First-principles data

With r2SCAN, we obtain for RbCuTe (space group P6$_{3}$/mmc) a net moment of 0.0 μB/atom.
Calculations on Rb$_{4}$In$_{2}$SnTa$_{2}$O$_{12}$ (space group P-3m1) with r2SCAN yield a volume of 14 Å³/atom.
Calculations on PbCu$_{2}$O$_{4}$ (space group I4$_{1}$/a) with r2SCAN yield an energy of formation of -0.8 eV/atom.
Calculations on the (001) MgCO$_{3}$ surface (space group Pnma) (atoms: as cut) with band alignment in G0W0 (on r²SCAN's bands) yield an ionisation energy by G0W0 of 11.42 eV and an electron affinity by G0W0 of 2.81 eV.